Simulation summary

At the r2SCAN level, an O vacancy holding one H in amorphous In-Ga-Zn oxide (In:Ga:Zn = 4:2:3) (charge -1, with H bonded to In at 1.79 Å, In at 2.13 Å, In at 2.30 Å, and 2.56 Å from the nearest O) (remark: a learned potential made the glass; this method's wavenumbers just missed their lab check) shows a highest harmonic wavenumber of H of 1602 cm^-1 and a net Bader charge of H of -0.47 e.
At the r2SCAN level, an O vacancy holding one H in amorphous In-Ga-Zn oxide (In:Ga:Zn = 1:4:1) (charge -1, with H bonded to Ga at 1.54 Å, and 2.31 Å from the nearest O) (remark: a learned potential made the glass; this method's wavenumbers just missed their lab check) shows a highest harmonic wavenumber of H of 2032 cm^-1 and a net Bader charge of H of -0.42 e.
At the r2SCAN level, H interstitial in 1:1:2 (In:Ga:Zn) amorphous In-Ga-Zn oxide (charge -1, with H bonded to Zn at 1.54 Å, In at 1.97 Å, and 2.53 Å from the nearest O) (remark: a learned potential made the glass; this method's wavenumbers just missed their lab check) shows a highest harmonic wavenumber of H of 1998 cm^-1 and a net Bader charge of H of -0.41 e.
According to r2SCAN, an O vacancy holding one H in amorphous In-Ga-Sn-Zn oxide (In:Ga:Sn:Zn = 2:1:1:2) (charge +1, with H bonded to Ga at 1.61 Å, In at 2.13 Å, and 2.59 Å from the nearest O) (remark: a learned potential made the glass; this method's wavenumbers just missed their lab check) has a highest harmonic wavenumber of H of 1676 cm^-1 and a net Bader charge of H of -0.45 e.
According to r2SCAN, V_O–H complex with a single H in a-InGaZnO4 (quenched at 3 K/ps) (charge +1, with H bonded to Ga at 1.61 Å, Zn at 1.72 Å, and 2.54 Å from the nearest O) (remark: a learned potential made the glass; this method's wavenumbers just missed their lab check) has a highest harmonic wavenumber of H of 1933 cm^-1 and a net Bader charge of H of -0.46 e.
At the r2SCAN level, hydrogen interstitial in a-Ga2O3 (charge -1, with H bonded to Ga at 1.60 Å, Ga at 2.05 Å, and 2.58 Å from the nearest O) (remark: a learned potential made the glass; this method's wavenumbers just missed their lab check) shows a highest harmonic wavenumber of H of 1769 cm^-1 and a net Bader charge of H of -0.43 e.
At the r2SCAN level, H_O in a-InGaO (In:Ga = 1:1) (charge -1, with H bonded to In at 1.82 Å, In at 2.44 Å, and 2.49 Å from the nearest O) (remark: a learned potential made the glass; this method's wavenumbers just missed their lab check) shows a highest harmonic wavenumber of H of 1501 cm^-1 and a net Bader charge of H of -0.48 e.
At the r2SCAN level, H_O in a-InGaO (In:Ga = 2:1) (charge +1, with H bonded to Ga at 1.72 Å, In at 2.01 Å, and 2.48 Å from the nearest O) (remark: a learned potential made the glass; this method's wavenumbers just missed their lab check) shows a highest harmonic wavenumber of H of 1409 cm^-1 and a net Bader charge of H of -0.47 e.
At the r2SCAN level, one H atom captured in an O vacancy in a-InGaZnO_x (In:Ga:Zn = 2:1:3) (charge -1, with H bonded to In at 1.74 Å, and 2.46 Å from the nearest O) (remark: a learned potential made the glass; this method's wavenumbers just missed their lab check) shows a highest harmonic wavenumber of H of 1746 cm^-1 and a net Bader charge of H of -0.42 e.
At the r2SCAN level, H_O in a-InWO (In:W = 14:1) (charge -1, with H bonded to In at 1.84 Å, In at 2.20 Å, In at 2.30 Å, and 2.48 Å from the nearest O) (remark: a learned potential made the glass; this method's wavenumbers just missed their lab check) shows a highest harmonic wavenumber of H of 1402 cm^-1 and a net Bader charge of H of -0.47 e.
According to r2SCAN, interstitial H in amorphous In-Ga-Zn oxide (In:Ga:Zn = 5:1:6) (charge -1, with H bonded to Zn at 1.68 Å, In at 1.87 Å, Zn at 2.23 Å, and 2.57 Å from the nearest O) (remark: a learned potential made the glass; this method's wavenumbers just missed their lab check) has a highest harmonic wavenumber of H of 1628 cm^-1 and a net Bader charge of H of -0.45 e.
According to r2SCAN, H_i defect in amorphous In-Ga oxide, cation ratio In:Ga = 1:2 (charge -1, with H bonded to Ga at 1.69 Å, In at 1.91 Å, and 2.41 Å from the nearest O) (remark: a learned potential made the glass; this method's wavenumbers just missed their lab check) has a highest harmonic wavenumber of H of 1668 cm^-1 and a net Bader charge of H of -0.47 e.
According to r2SCAN, H_i defect in amorphous Ga-Zn oxide, cation ratio Ga:Zn = 1:2 (charge -1, with H bonded to Zn at 1.63 Å, Zn at 1.73 Å, Zn at 1.97 Å, and 2.47 Å from the nearest O) (remark: a learned potential made the glass; this method's wavenumbers just missed their lab check) has a highest harmonic wavenumber of H of 1540 cm^-1 and a net Bader charge of H of -0.43 e.
At the r2SCAN level, an O vacancy holding one H in amorphous In-Ga oxide (In:Ga = 1:5) (charge -1, with H bonded to Ga at 1.54 Å, Ga at 1.93 Å, and 2.29 Å from the nearest O) (remark: a learned potential made the glass; this method's wavenumbers just missed their lab check) shows a highest harmonic wavenumber of H of 2064 cm^-1 and a net Bader charge of H of -0.42 e.
At the r2SCAN level, an O vacancy holding one H in amorphous In-Zn oxide (In:Zn = 5:1) (charge +1, with H bonded to In at 1.83 Å, In at 2.20 Å, and 2.75 Å from the nearest O) (remark: a learned potential made the glass; this method's wavenumbers just missed their lab check) shows a highest harmonic wavenumber of H of 1363 cm^-1 and a net Bader charge of H of -0.45 e.
At the r2SCAN level, one H atom captured in an O vacancy in a-InGaZnO_x (In:Ga:Zn = 5:1:3) (charge +1, with H bonded to Ga at 1.71 Å, Zn at 1.80 Å, and 2.59 Å from the nearest O) (remark: a learned potential made the glass; this method's wavenumbers just missed their lab check) shows a highest harmonic wavenumber of H of 1422 cm^-1 and a net Bader charge of H of -0.47 e.
At the r2SCAN level, H_O in a-InZnO (In:Zn = 1:2) (charge -1, with H bonded to Zn at 1.66 Å, In at 2.06 Å, and 2.65 Å from the nearest O) (remark: a learned potential made the glass; this method's wavenumbers just missed their lab check) shows a highest harmonic wavenumber of H of 1462 cm^-1 and a net Bader charge of H of -0.50 e.
At the r2SCAN level, H interstitial in 1:1:4 (In:Ga:Zn) amorphous In-Ga-Zn oxide (charge -1, with H bonded to Zn at 1.63 Å, Zn at 1.98 Å, and 2.72 Å from the nearest O) (remark: a learned potential made the glass; this method's wavenumbers just missed their lab check) shows a highest harmonic wavenumber of H of 1489 cm^-1 and a net Bader charge of H of -0.45 e.
At the r2SCAN level, H_i defect in amorphous In-Ga oxide, cation ratio In:Ga = 3:1 (charge -1, with H bonded to Ga at 1.60 Å, and 2.34 Å from the nearest O) (remark: a learned potential made the glass; this method's wavenumbers just missed their lab check) shows a highest harmonic wavenumber of H of 1779 cm^-1 and a net Bader charge of H of -0.44 e.
According to r2SCAN, an O vacancy holding one H in amorphous In-Sn-Zn oxide (In:Sn:Zn = 3:1:2) (charge -1, with H bonded to Zn at 1.65 Å, In at 2.01 Å, and 2.58 Å from the nearest O) (remark: a learned potential made the glass; this method's wavenumbers just missed their lab check) has a highest harmonic wavenumber of H of 1453 cm^-1 and a net Bader charge of H of -0.46 e.
At the r2SCAN level, one H atom captured in an O vacancy in a-InGaZnO_x (In:Ga:Zn = 10:1:1) (charge -1, with H bonded to In at 1.90 Å, In at 2.00 Å, and 2.58 Å from the nearest O) (remark: a learned potential made the glass; this method's wavenumbers just missed their lab check) shows a highest harmonic wavenumber of H of 1380 cm^-1 and a net Bader charge of H of -0.47 e.
According to r2SCAN, one H atom captured in an O vacancy in a-InGaZnO_x (In:Ga:Zn = 2:3:1) (charge +1, with H bonded to Ga at 1.61 Å, In at 2.42 Å, and 2.61 Å from the nearest O) (remark: a learned potential made the glass; this method's wavenumbers just missed their lab check) has a highest harmonic wavenumber of H of 1720 cm^-1 and a net Bader charge of H of -0.44 e.
According to r2SCAN, one H atom captured in an O vacancy in a-InGaZnO_x (In:Ga:Zn = 2:1:2) (charge -1, with H bonded to Ga at 1.58 Å, Zn at 1.89 Å, and 2.71 Å from the nearest O) (remark: a learned potential made the glass; this method's wavenumbers just missed their lab check) has a highest harmonic wavenumber of H of 1808 cm^-1 and a net Bader charge of H of -0.43 e.
At the r2SCAN level, H_i defect in amorphous Ga-Zn oxide, cation ratio Ga:Zn = 2:1 (charge -1, with H bonded to Ga at 1.67 Å, Zn at 1.75 Å, and 2.42 Å from the nearest O) (remark: a learned potential made the glass; this method's wavenumbers just missed their lab check) shows a highest harmonic wavenumber of H of 1773 cm^-1 and a net Bader charge of H of -0.50 e.